DFT results

TiSn2TaSe3S5 in Pm
functional: LDA
density of states within about 0.4 eV of the Fermi level: 0.304 states/eV per atom

Zr$_{3}$HfSTe$_{7}$ in P3m1, 6 GPa
functional: PBEsol
density of states within about 0.4 eV of the Fermi level: 0.341 states/eV per atom

AlMo$_{4}$W$_{2}$Ti in R3m, ordered, space group R3m, 50% unlike pairs
functional: optB88-vdW
density of states within about 0.4 eV of the Fermi level: 0.878 states/eV per atom

Cu$_{2}$Pd$_{6}$Ca$_{3}$Ba in R3m
functional: r2SCAN
density of states within about 0.4 eV of the Fermi level: 0.371 states/eV per atom